DFT results

We ran VASP (PBEsol with hybrid band edges) on Cu2O, doped with 10^16 cm⁻³ Na and 10^20.3 cm⁻³ Ag, grown at 1100 °C with anion share 1 and found that its E_A − E_V is 0.145 eV.

We ran DFT-r2SCAN on Al1 Cl1 O1 [Pmmn] and found that its electronic dielectric permittivity ε_el (r2SCAN meta-GGA) is 2.93.

When K4SiO4 [P42/nmc] is calculated with DFT-r2SCAN, the calculated bandgap energy is 4.23 eV.

When LiSbTeO6 [P312] is calculated with optB86b-vdW, the calculated bandgap energy is 2.24 eV.

When Ba2 Mo3 O10 Sr2 [I4/mmm] is calculated with r²SCAN+rVV10, the volume is 13.6 A^3/atom.

When Cu1 S2 Zn1 [P-3m1] is calculated with DFT-r2SCAN, the E_form is -0.63 eV per atom.

We ran DFT-r2SCAN on Al3 Th1 [P63/mmc] and found that its theoretical density is 6.13 g cm⁻³, its energy above the lowest-energy combination of other phases is -37 meV atom⁻¹, its cohesive energy (E_coh) is 4.61 eV per atom and its density of states at the Fermi level is 0.53 per eV per atom. When it is measured, the density is 6.141 g/cm³ (X-ray density).

When Al2O3: the α-Al2O3(0001) surface with 2 Cl and 2 H added, and 1 O removed, structure c59888 is calculated with DFT-r2SCAN, the energy change from the start is -0.18 eV.

When a fourfold-coordinated vacancy adjacent to one Y dopant in polar HfO2 at Δμ(O) = −4.5 eV is calculated with VASP (PBEsol, Makov-Payne) (remark: Fermi level 2 eV below the conduction edge), the ΔE_f is 1.51 eV.

When Ca1 Mg2 N2 [P-3m1] is calculated with the study of doping limits (r²SCAN, against HSE06's band edges), the p-type pinning energy relative to the VBM is 0.17 eV and the n-type pinning energy below the CBM is 0.28 eV.

We ran DFT-r2SCAN on an Au2 In1 Lu1(110) slab [Fm-3m] and found that its vacuum work function is 4.15 eV.

We ran r²SCAN+rVV10 on Li4 S4 Ti1 [I-4] (spin-paired calculation) and found that its volume is 19.8 A^3/atom.